At the DFT (PBEsol) level, TiVCN (space group P4/mmm) (+2% uniaxial strain along [001]) shows a lattice parameter a of 2.958 Å, a cell parameter along the c axis of 4.218 Å, a crystallographic density Dx of 5.617 g/cm^3, a nearest-neighbor distance averaged over all atoms of 2.092 Å, a shortest N nearest-neighbour distance of 2.092 Å and a longest N bond length in the first coordination shell of 2.109 Å.